Relaxed structures from a DFT study of tricarbonyl(2,3-dimethylbutadiene)ruthenium adsorbed on Si0.5Ge0.5(100)-(2×1), with one H on each dimer atom

They can include metastable forms and reference structures, such as a clean host or a free molecule. Learned potentials proposed many of the starting structures, and made any amorphous part.

A slab (C9Ge28H34O3RuSi28), relaxed in r2SCAN+rVV10 with the first 32 atoms held:
103
Lattice="11.0667 0 0 0 11.0667 0 0 0 32" pbc="T T F"
H 3.598 0.842 5.015
H 9.121 0.841 5.006
H 4.704 1.916 5.021
H 10.257 1.954 5.036
H 0.807 3.582 5.037
H 6.372 3.599 5.017
H 1.93 4.685 5.029
H 7.483 4.721 5.046
H 9.133 6.326 5.044
H 3.584 6.371 5
H 4.724 7.489 5.036
H 10.237 7.505 5.044
H 0.831 9.102 5.049
H 6.342 9.119 5.042
H 1.928 10.234 5.017
H 7.467 10.225 5.018
Ge 2.767 0 5.959
Ge 8.3 0 5.959
Si 0 2.767 5.959
Ge 5.533 2.767 5.959
Ge 2.767 5.533 5.959
Si 8.3 5.533 5.959
Si 0 8.3 5.959
Si 5.533 8.3 5.959
Si 1.383 1.383 7.343
Ge 6.917 1.383 7.343
Si 4.15 4.15 7.343
Ge 9.683 4.15 7.343
Si 1.383 6.917 7.343
Si 6.917 6.917 7.343
Ge 4.15 9.683 7.343
Ge 9.683 9.683 7.343
Si 2.723 2.807 8.674
Si 0.049 5.512 8.702
Ge 5.534 5.533 8.722
Ge 2.752 8.28 8.742
Si 8.258 8.303 8.689
Si 5.55 11.047 8.713
Ge 11.062 0.047 8.761
Ge 8.332 2.74 8.787
Ge 4.12 1.386 9.981
Ge 9.663 6.897 9.985
Si 1.363 4.126 10.134
Si 6.934 4.162 10.061
Si 1.393 9.703 10.056
Si 9.713 1.399 10.233
Ge 4.162 6.92 10.219
Ge 6.908 9.67 10.169
Ge 5.537 2.773 11.364
Si 8.283 5.539 11.36
Ge 11.047 8.325 11.359
Si 2.769 11.062 11.351
Si 0.032 2.767 11.585
Ge 2.726 5.491 11.608
Si 5.539 8.308 11.634
Ge 8.337 11.063 11.643
Si 1.461 1.293 12.818
Si 6.987 6.839 12.835
Si 4.087 9.78 12.828
Ge 6.824 1.439 12.942
Ge 4.221 4.077 12.939
Ge 9.632 4.237 12.867
Ge 1.281 6.981 12.917
Si 9.774 9.605 12.912
Si 0.52 10.582 14.043
Si 4.985 0.46 14.113
Ge 3.257 2.181 14.143
Si 6.053 5.086 14.104
Si 10.523 6.058 14.139
Ge 8.794 7.777 14.115
Ge 2.273 8.869 14.101
Ge 7.761 3.335 14.162
H 0.189 10.989 15.44
H 5.306 0.045 15.509
H 5.709 5.5 15.497
H 10.864 5.698 15.545
H 8.355 8.119 15.546
H 2.85 2.524 15.584
H 8.141 3.012 15.617
H 2.671 8.536 15.552
O 8.141 10.931 15.716
O 0.11 2.965 16.131
C 8.748 0.306 16.585
C 10.644 2.247 16.85
H 0.513 9.129 16.936
H 1.886 10.682 17.133
H 9.974 8.544 17.394
C 10.917 8.933 17.778
Ru 9.783 1.006 18.021
H 2.3 1.101 17.996
C 1.918 0.086 18.115
H 0.307 8.142 18.381
C 10.684 10.138 18.639
H 2.641 10.602 18.726
C 0.587 0.103 18.805
C 8.469 2.163 18.793
H 8.641 9.628 19.073
O 7.692 2.842 19.289
C 9.43 10.331 19.319
C 0.201 1.212 19.635
H 0.872 2.064 19.643
H 9.417 10.663 20.35
H 10.771 1.032 20.581

A slab (C9Ge28H34O3RuSi28), relaxed in r2SCAN+rVV10 with the first 32 atoms held:
103
Lattice="11.0667 0 0 0 11.0667 0 0 0 32" pbc="T T F"
H 3.598 0.842 5.015
H 9.121 0.841 5.006
H 4.704 1.916 5.021
H 10.257 1.954 5.036
H 0.807 3.582 5.037
H 6.372 3.599 5.017
H 1.93 4.685 5.029
H 7.483 4.721 5.046
H 9.133 6.326 5.044
H 3.584 6.371 5
H 4.724 7.489 5.036
H 10.237 7.505 5.044
H 0.831 9.102 5.049
H 6.342 9.119 5.042
H 1.928 10.234 5.017
H 7.467 10.225 5.018
Ge 2.767 0 5.959
Ge 8.3 0 5.959
Si 0 2.767 5.959
Ge 5.533 2.767 5.959
Ge 2.767 5.533 5.959
Si 8.3 5.533 5.959
Si 0 8.3 5.959
Si 5.533 8.3 5.959
Si 1.383 1.383 7.343
Ge 6.917 1.383 7.343
Si 4.15 4.15 7.343
Ge 9.683 4.15 7.343
Si 1.383 6.917 7.343
Si 6.917 6.917 7.343
Ge 4.15 9.683 7.343
Ge 9.683 9.683 7.343
Si 2.723 2.808 8.676
Si 0.05 5.513 8.703
Ge 5.534 5.533 8.721
Ge 2.754 8.277 8.74
Si 8.259 8.302 8.69
Si 5.549 11.047 8.714
Ge 11.064 0.046 8.76
Ge 8.334 2.74 8.785
Ge 4.117 1.384 9.985
Ge 9.667 6.898 9.989
Si 1.366 4.13 10.138
Si 6.938 4.165 10.057
Si 1.394 9.698 10.053
Si 9.716 1.401 10.229
Ge 4.161 6.918 10.22
Ge 6.906 9.667 10.169
Ge 5.538 2.778 11.358
Si 8.285 5.54 11.361
Ge 11.056 8.322 11.365
Si 2.765 11.054 11.351
Si 0.034 2.767 11.584
Ge 2.726 5.496 11.619
Si 5.537 8.305 11.637
Ge 8.343 11.06 11.634
Si 1.453 1.284 12.815
Si 6.99 6.839 12.839
Si 4.078 9.771 12.831
Ge 6.833 1.443 12.926
Ge 4.231 4.082 12.938
Ge 9.633 4.236 12.868
Ge 1.287 6.989 12.938
Si 9.783 9.611 12.909
Si 4.997 0.456 14.093
Ge 3.264 2.175 14.11
Si 6.067 5.079 14.108
Si 10.518 6.061 14.14
Ge 8.793 7.789 14.116
Ge 2.265 8.883 14.127
Si 0.511 10.591 14.072
Ge 7.769 3.325 14.166
H 5.34 0.049 15.49
H 2.839 2.521 15.544
H 5.742 5.5 15.502
H 10.843 5.684 15.547
H 8.366 8.16 15.546
H 0.169 10.985 15.47
H 8.142 2.984 15.617
H 2.665 8.571 15.578
O 2.906 5.705 15.8
O 10.896 2.632 16.147
C 2.478 5.069 16.655
H 4.792 2.335 16.939
C 0.553 3.147 16.874
H 3.338 0.85 17.131
H 5.343 3.919 17.502
C 4.965 2.948 17.824
H 1.814 0.397 17.905
C 2.814 0.793 18.084
Ru 1.791 3.983 18.064
H 5.757 2.469 18.409
H 3.344 0.071 18.713
C 3.744 3.113 18.679
C 2.74 2.109 18.799
C 0.619 5.256 18.877
H 4.189 5.154 19.188
C 3.507 4.337 19.397
O 11.003 6.009 19.404
H 0.777 1.742 19.596
C 1.607 2.438 19.623
H 3.16 4.305 20.423
H 1.758 2.905 20.588
